formula  space group  theory  result
NpSiH  Cmcm  DFT (r2SCAN)  density of states at the Fermi level with spin-orbit coupling 0.27 per eV per atom
AgGaO(SeO4)  C2/c  DFT (r2SCAN)  ΔE(VB1–VB2) 0.32 eV
SrCaAu2Zn2  P-3m1  DFT (r2SCAN)  interband ε2 at 3 eV 4.7; interband ε2 at 5 eV 4.8
Sr2Cu4InSn3  P-4m2  DFT (r2SCAN)  3d-projected electron count per Cu site in the occupied bands 9.8; occupied Cu 3d band center relative to the Fermi level -3.14 eV; 5s-projected electron count per In site in the occupied bands 1.4; occupied In 5s band center relative to the Fermi level -5.52 eV; 5p-projected electron count per In site in the occupied bands 2.5; occupied In 5p band center relative to the Fermi level -2.81 eV
ordered Cs0.5Na0.5AgI2  I222  r²SCAN+rVV10 shifted to the HSE06 gap  n (E ∥ a, λ = 589 nm) 2.08; RI at 589 nm (along b) 2.04; n (E ∥ c, λ = 589 nm) 1.94
La6NiTe2  P-62m  r²SCAN+rVV10  5d-projected local density of states at the Fermi level per eV per lanthanum atom 1.04; 4f-projected local density of states at the Fermi level per eV per lanthanum atom 0.12; 3d-projected local density of states at the Fermi level per eV per nickel atom 0.39; 5s-projected local density of states at the Fermi level per eV per tellurium atom 0.016; 5p-projected local density of states at the Fermi level per eV per tellurium atom 0.087
AgInTe2  P-4m2  r²SCAN+SOC  spin splitting ΔEVB 8 meV; valence-band spin-splitting coefficient α 0.77 eV Å; spin splitting of the conduction band 0.00 meV; conduction-band spin-splitting constant α 0.43 eV Å
CsK4AuBi2  P63/mmc  r²SCAN+rVV10  theoretical direct band gap with SOC 0.15 eV
ordered Cd0.2Zn0.8Te0.8Se0.2  Imm2  r²SCAN+rVV10  CBM effective mass 0.12 m_e
Ti5Sn3S  P63/mcm  DFT (r2SCAN)  interband ε2 averaged over 800–2500 nm 33
TbTmGeI2  P3m1  r²SCAN+rVV10 shifted to the HSE06 gap  static refractive index n(0) 3.35; optical dielectric constant 11.2; real refractive index (589 nm) 2.82; Δn(λ → ∞) 0.814; refractive-index anisotropy at 589 nm 0.469; threshold energy for direct absorption of 1 per micrometer 0.93 eV
PdRhVS4  Imma  DFT (r2SCAN)  average Pd Bader charge 0.35 e; average Rh Bader charge 0.60 e; average V Bader charge 1.54 e; average S Bader charge -0.62 e
ZrNi15In4  P4/mmm  DFT (r2SCAN)  EFG tensor eigenvalue Vzz for Zr 1.34 ×10²¹ V/m²; asymmetry parameter η of the Zr EFG tensor 0.00; abs(CQ) for Zr 5.69 MHz; highest nuclear quadrupole resonance frequency of zirconium 1.71 MHz
C12H13CsO9  P-1  r²SCAN+rVV10  CBM effective mass 10.00 m_e
NaTlUF6  P-31c  r²SCAN+U  volume 20.2 Å3/atom
NaIn3Cl4  Pmn21  r²SCAN+rVV10  energy above the ground-state hull 107 meV per atom; cohesive energy per atom 2.98 eV/atom; volumetric mass density 3.46 g cm⁻³
PbSnCl4  P21/c  r²SCAN+rVV10 shifted to the HSE06 gap  refractive index for 589 nm light polarised at an angle of 37° to the a-axis 2.26; RI at 589 nm (along b) 2.27; index of refraction at 589 nm for light polarized 37° from the c-axis 2.27
ScFe4In  F-43m  DFT (r2SCAN)  average Bader volume per Sc atom 10.9 Å3; average Bader volume per Fe atom 14.6 Å3; average Bader volume per In atom 19.6 Å3
silicon(IV) sulfide (SiS2)  Pna21  DFT (r2SCAN)  hydrostatic pressure coefficient of the energy gap -18.0 meV/GPa; theoretical band gap volume deformation potential 0.50 eV; theoretical change in the smallest direct energy gap per unit volumetric strain 0.76 eV; bulk modulus under hydrostatic loading 27.9 GPa
C14H13CuN2O6P  P-1  r²SCAN+rVV10  magnetic moment per atom 0.00 Bohr magnetons per atom
Sr2TaWO6  Fm-3m  r²SCAN+U  average Sr Bader charge 1.65 e; average Ta Bader charge 2.93 e; average W Bader charge 2.12 e; average O Bader charge -1.39 e
marsturite (NaCaMn3Si5O14(OH))  -  hybrid DFT (HSE06)  theoretical E_gap 4.60 eV
Sc2MgRh  P4/mmm  DFT (r2SCAN)  formation energy from the elements -0.55 eV/atom
CsTl2NbS4  I-42m  r²SCAN+rVV10  CBM effective mass 1.60 m_e